Calculated properties

manganese indium carbide (Mn3InC) (space group Pm-3m); r2SCAN meta-GGA (remark: the magnetic order is undecided); net magnetization 0.00 μ_B/atom
lanthanum copper oxide (LaCu7O12) (space group Im-3); HSE06 hybrid DFT; formation enthalpy -0.74 eV atom⁻¹
barium strontium calcium silicide (BaSrCa2Si2) (space group Pmn21); HSE06 hybrid DFT; calculated minimum direct band gap 0.78 eV
Mg3SiPN5 (space group P21); r²SCAN+rVV10; E_compound − E_competing phases 31 meV per atom
TiBN2 (space group Pca21); r2SCAN meta-GGA; calculated band gap 0.00 eV
SrCaRuH6 (space group F-43m), reaction: release_H2; the RPA on a reaction (on r²SCAN's orbitals); RPA decomposition energy per H2 released 1.82 eV per molecule
vanadium(II) phosphate (space group Cmce); r²SCAN+U; maximum local magnetic moment 2.19 Bohr magnetons; magnetic polarization J 0.00 T; lowest energy among non-FM spin configurations, referenced to FM -207 meV per magnetic atom
Cu4MoO5 (space group C2/m); r2SCAN meta-GGA; net magnetization 0.00 μ_B/atom
Ag2Mg2SiO5 (space group C2); r2SCAN meta-GGA; crystallographic density Dx 4.87 g/cm3; E_compound − E_competing phases 121 meV per atom; cohesive energy per atom 4.88 eV atom⁻¹
niobium aluminum carbide (NbAl2C3) (space group P63/mmc); r²SCAN+rVV10; net magnetization 0.00 μ_B/atom
nickel niobium nitride (NiNb2N3) (space group P63/mcm); r2SCAN meta-GGA (remark: the magnetic order is undecided); maximum local magnetic moment 1.49 Bohr magnetons; magnetic polarization J 0.38 T; magnitude of the spin polarisation of the Fermi-level density of states 47 %; lowest energy among non-FM spin configurations, referenced to FM 0.0 meV per magnetic atom
LiCa6Ni3O12 (space group R32); r2SCAN meta-GGA; crystallographic density Dx 4.18 g/cm3; E_compound − E_competing phases 6 meV per atom; cohesive energy per atom 5.16 eV atom⁻¹
zirconium boride (Zr3B2) (space group P4/mbm); r2SCAN meta-GGA; maximum local magnetic moment 0.43 Bohr magnetons; magnetic polarization J 0.00 T; magnitude of the spin polarisation of the Fermi-level density of states 0.00 %; lowest energy among non-FM spin configurations, referenced to FM -7 meV per magnetic atom
Mo3Co intermetallic (space group Pm-3n); r2SCAN meta-GGA; net magnetization 0.55 μ_B/atom
Ti2NbAl2 intermetallic (space group R-3m); r2SCAN meta-GGA; net magnetization 0.00 μ_B/atom
Co2Ni3In intermetallic (space group P-3m1); r2SCAN meta-GGA (remark: the magnetic order is undecided); net magnetization 0.85 μ_B/atom